## orthorhombic BeCu2PbTe4 (space group Fmm2, No. 42)
HSE06 hybrid DFT results
remark: doubtful: it includes the strain energy of another functional's geometry
energy relative to the I-4 order: 4.266 meV/atom

## tetragonal Na2AgBiS4 (space group P4/n, No. 85), P-4 ordering, 33% unlike pairs
PBE0 results
remark: doubtful: it includes the strain energy of another functional's geometry
energy relative to the I-4 order: 79.91 meV/atom

## triclinic ordered CdSn0.5Ge0.5P2 (space group P1, No. 1)
PBEsol+D3(BJ) results
remark: doubtful: it includes the strain energy of another functional's geometry
energy relative to the I-4 order: 47.98 meV/atom

## orthorhombic CuAgAl2Te4 (space group Aem2, No. 39)
DFT-LDA results
energy relative to the I-4 order: 38.35 meV/atom

## AgAlGeS4 (space group P1)
HSE06 hybrid DFT results
remark: doubtful: it includes the strain energy of another functional's geometry
energy relative to the I-4 order: 102.7 meV/atom

## monoclinic BeAg2SiS4 (space group C2, No. 5), C2 ordering
HSE06 hybrid DFT results
energy relative to the I-4 order: 100.4 meV/atom

## CdSnZn2Te4 (space group Ama2)
OFR2 results
remark: doubtful: it includes the strain energy of another functional's geometry
energy relative to the I-4 order: 2.435 meV/atom

## Zn2SnGeAs4 (space group Ama2)
HSE06 hybrid DFT results
remark: doubtful: it includes the strain energy of another functional's geometry
energy relative to the I-4 order: 42.84 meV/atom

## orthorhombic LiAgIn2Se4 (space group Aem2, No. 39)
GGA-PBEsol results
energy relative to the I-4 order: 35.93 meV/atom

## orthorhombic Li2TlGaSe4 (space group Ama2, No. 40)
OFR2 results
remark: doubtful: it includes the strain energy of another functional's geometry
energy relative to the I-4 order: 31.08 meV/atom

## orthorhombic ordered ZnSe0.25S0.25Te0.5 (space group Aem2, No. 39)
GGA-PBEsol results
energy relative to the I-4 order: 0.982 meV/atom

## orthorhombic Ag2CuInS4 (space group Aem2, No. 39)
vdW-DF-cx results
remark: doubtful: it includes the strain energy of another functional's geometry
energy relative to the I-4 order: 5.181 meV/atom

## Cu2ZnSnS4 (space group Fmm2)
GGA-PBEsol results
energy relative to the I-4 order: 2.609 meV/atom

## LiGaSnSe4 (space group Aem2)
HSE06 hybrid DFT results
energy relative to the I-4 order: 49.62 meV/atom

## Cd4SeSPo2 (space group Fmm2)
HSE06 hybrid DFT results
energy relative to the I-4 order: 20.39 meV/atom

## BeZnSnGeP4 (space group Ama2)
vdW-DF2 results
remark: doubtful: it includes the strain energy of another functional's geometry
energy relative to the I-4 order: 26.29 meV/atom

## orthorhombic ordered Mg0.5Zn0.5SnAs2 (space group Fmm2, No. 42)
WC results
remark: doubtful: it includes the strain energy of another functional's geometry
energy relative to the I-4 order: 7.983 meV/atom

## monoclinic AgBiSiSe4 (space group C2, No. 5), C2 ordering
WC results
remark: doubtful: it includes the strain energy of another functional's geometry
energy relative to the I-4 order: 16.22 meV/atom

## orthorhombic Ag2ZnCl4 (space group Aem2, No. 39)
r2SCAN meta-GGA results
remark: doubtful: it includes the strain energy of another functional's geometry
energy relative to the I-4 order: 31.98 meV/atom

## Hg2SnSiP4 (space group Aem2)
r2SCAN meta-GGA results
energy relative to the I-4 order: 25.66 meV/atom

## CsRb2ReO4 (space group P-42c)
GGA-PBEsol results
energy relative to the I-4 order: 2.837 meV/atom

## orthorhombic Ag2CuPS4 (space group Aem2, No. 39)
DFT-LDA results
remark: doubtful: it includes the strain energy of another functional's geometry
energy relative to the I-4 order: 3.138 meV/atom

## InGaAlTe4 (space group P-4), P-4 order with 67% unlike pairs
HSE06 hybrid DFT results
remark: doubtful: it includes the strain energy of another functional's geometry
energy relative to the I-4 order: 8.061 meV/atom

## orthorhombic Ag2InAsS4 (space group Fmm2, No. 42)
PET-MAD-S 1.6 (machine-learned potential) results
remark: doubtful: the cells may differ in a second way, such as a distortion that only some of them made, so their differences needn't come from the stated change
energy relative to the I-4 order: -15.06 meV/atom